Simulation summary

m-Hf0.5Zr0.5O2 (011) slab in vacuum (P21/c, 8 cation layers), hafnium planes alternating with zirconium planes, each surface having 1 oxygen atom(s) per 38 Å² cell replaced with 2 fluorine atoms apiece by r²SCAN+rVV10 (remark: not checked against measurements) → mean bond length in cation layer 1 (counted from the face with the higher vacuum level) 2.078 Å, mean bond length in cation layer 2 (counted from the face with the higher vacuum level) 2.130 Å, mean bond length in cation layer 3 (counted from the face with the higher vacuum level) 2.131 Å, mean bond length in cation layer 4 (counted from the face with the higher vacuum level) 2.131 Å, mean bond length in cation layer 5 (counted from the face with the higher vacuum level) 2.132 Å, mean bond length in cation layer 6 (counted from the face with the higher vacuum level) 2.130 Å